Calculated properties

Crystal & Symmetry & System & Functional & Remark & Volume change per Sn atom (from the pure host) [Å³] \\
\hline
GaAs & F$\bar{4}$3m, cubic & ordered substitutional alloy with Sn occupying 1/8 of the Ga sites, neutral Ga7SnAs8 cell of symmetry F-43m & r2SCAN & good to about 1 Å³ & 18.4 \\